Simulation summary

With PBEsol, we obtain for Ge₂SiN₄ (Cc) (+1.2% biaxial strain in the (001) plane) a unit cell dimension a of 6.809 Å, a cell length b of 9.562 Å, a lattice parameter c of 5.781 Å, a ρ of 5.000 g/cc, a mean NN distance of 1.788 Å and a minimum first-shell distance around Ge of 1.825 Å.